Simulation summary

Formula & System & Functional & Remark & E$_{seg}$ relative to a substitutional site in bulk WSi$_2$ (negative if bound) [eV] \\
\hline
WSi$_2$ (C11b) (211) twin boundary with Mo on Si sites & one solute per 0.85 nm² of GB, occupying the most loosely packed Si site & DFT (r2SCAN) & not checked against measurements & -3.26 \\